Computed values

barium gold silicide BaAuSi (Pmma), lattice fixed to that of SrAuSi by GGA-PBEsol (remark: doubtful) => density of states within about 0.2 eV of the Fermi level 0.364 states/eV per atom
cubic lanthanum orthoferrite by r²SCAN+SOC => density of states within about 0.2 eV of the Fermi level 0.300 states/eV per atom, largest spin moment on one atom 3.720 μB, largest orbital moment on one atom, in size 0.036 μB [measured: LaFeO3 (Pnma): ordered moment = 4.6 μB (for Fe)]
Rh2CuGe (Fm-3m) by mBEEF => density of states within about 0.2 eV of the Fermi level 0.356 states/eV per atom, mean Fermi velocity 5.710 10⁵ m/s
ZrV₂Mo₃ intermetallic (Cmmm), lattice fixed to that of TiV₂Mo₃ by optB86b-vdW => density of states within about 0.2 eV of the Fermi level 0.915 states/eV per atom
Nb₄ZnC₂S (P-6m2) by SG4 => density of states within about 0.2 eV of the Fermi level 0.478 states/eV per atom
PdAuIn (Imma) by r²SCAN => density of states within about 0.2 eV of the Fermi level 0.234 states/eV per atom, shear modulus (Hill average) 39.88 GPa, Young's modulus (Hill average) 106.3 GPa, Poisson's ratio (Hill average) 0.333, longitudinal speed of sound in a polycrystal 3.780 km/s, transverse speed of sound in a polycrystal 1.891 km/s
ScRhCuZn intermetallic (F-43m) by LDA (VWN) => density of states within about 0.2 eV of the Fermi level 0.591 states/eV per atom, mean Fermi velocity 4.951 10⁵ m/s
V₅Pd intermetallic (Cmmm), at 4.5 GPa by LDA => density of states within about 0.2 eV of the Fermi level 0.836 states/eV per atom
RuCuGa₂ intermetallic (P4/mmm) by vdW-DF2 => density of states within about 0.2 eV of the Fermi level 0.495 states/eV per atom
PdTe2 (P-3m1), -0.75% uniaxial strain along [0001] by r²SCAN => density of states within about 0.2 eV of the Fermi level 0.462 states/eV per atom, mean Fermi velocity 6.539 10⁵ m/s, energy relative to the unstrained cell 0.226 meV/atom, uniaxial stress, positive in tension -0.318 GPa
SrSnN (P4/nmm) by HSE12s => density of states within about 0.2 eV of the Fermi level 0.155 states/eV per atom, shear modulus (Hill average) 40.87 GPa, Young's modulus (Hill average) 102.6 GPa, elastic constant C11 94.12 GPa, elastic constant C12 52.36 GPa, elastic constant C13 33.77 GPa
1T-tantalum(IV) selenide (P-3m1), uniaxial strain ∥ [11-20]: +1.6% by BEEF-vdW => density of states within about 0.2 eV of the Fermi level 0.581 states/eV per atom, mean Fermi velocity 4.627 10⁵ m/s, energy relative to the unstrained cell 2.126 meV/atom, uniaxial stress, positive in tension 1.714 GPa
ZnSbAs (P3m1), lattice fixed to that of HgSbAs by optB86b-vdW => density of states within about 0.2 eV of the Fermi level 0.379 states/eV per atom, mean Fermi velocity 7.655 10⁵ m/s
YTiIrZn intermetallic (F-43m) by PBEsol+SOC => density of states within about 0.2 eV of the Fermi level 0.758 states/eV per atom, mean Fermi velocity 2.744 10⁵ m/s
PdPt₂Al₃ intermetallic (P4/mmm) by OFR2 => density of states within about 0.2 eV of the Fermi level 0.309 states/eV per atom
LaCo₂Ga₂ intermetallic (I4/mmm) by PBEsol+SOC => density of states within about 0.2 eV of the Fermi level 0.565 states/eV per atom
MgHf₂Sn intermetallic (P4/mmm) by revTPSS => density of states within about 0.2 eV of the Fermi level 0.781 states/eV per atom, mean Fermi velocity 4.343 10⁵ m/s
Au₂In intermetallic (I4/mcm) by SCAN => density of states within about 0.2 eV of the Fermi level 0.274 states/eV per atom
vanadium gallium antimonide V₆GaSb (Pm-3), lattice fixed to that of V₆SnSb by optB86b-vdW => density of states within about 0.2 eV of the Fermi level 1.692 states/eV per atom
Ba2As (I4/mmm), +3% biaxial strain in the (100) plane, other dimensions held by HSE03 => density of states within about 0.2 eV of the Fermi level 0.411 states/eV per atom, energy relative to the unstrained cell 15.19 meV/atom, mean in-plane stress, positive in tension 2.046 GPa
NiTi intermetallic (P2₁/m) by LDA => density of states within about 0.2 eV of the Fermi level 0.761 states/eV per atom, mean Fermi velocity 1.962 10⁵ m/s
LaPt₄Ag intermetallic (P-6m2) by r²SCAN+SOC => density of states within about 0.2 eV of the Fermi level 0.639 states/eV per atom
fcc Ir (Fm-3m) by HSEsol => density of states within about 0.2 eV of the Fermi level 0.715 states/eV per atom, mean Fermi velocity 9.604 10⁵ m/s
Ti₆Cd₂Cu intermetallic (Fmmm), +2.25% uniaxial deformation along [010], cell otherwise fixed by LDA => density of states within about 0.2 eV of the Fermi level 0.862 states/eV per atom